Nb2Al (I4/mmm), on the lattice of Nb2In by PET-OMAD-S (machine-learned potential) → C44 50.03 GPa, VRH Poisson's ratio 0.317, aggregate compressional wave velocity VP 4.887 km s⁻¹, S-wave velocity of the polycrystalline material 2.528 km s⁻¹, Debye temperature from elastic constants 316.6 K
trigonal Ga₆N₄PAs (P3m1) by N12 → C44 50.15 GPa, VRH Poisson's ratio 0.272, HV (empirical estimate) 9.996 GPa, aggregate compressional wave velocity VP 6.096 km s⁻¹, S-wave velocity of the polycrystalline material 3.414 km s⁻¹, Debye temperature from elastic constants 467.9 K
trigonal CsK₅Sb₂ (P3m1) by PET-OMAD-S (machine-learned potential) → C44 5.72 GPa, VRH Poisson's ratio 0.261, aggregate compressional wave velocity VP 2.747 km s⁻¹, S-wave velocity of the polycrystalline material 1.562 km s⁻¹, Debye temperature from elastic constants 147.0 K
trigonal YbCd₂P₂ (P3̄m1) by PBEsol → C44 38.22 GPa, VRH Poisson's ratio 0.263, aggregate compressional wave velocity VP 4.034 km s⁻¹, S-wave velocity of the polycrystalline material 2.287 km s⁻¹, Debye temperature from elastic constants 274.6 K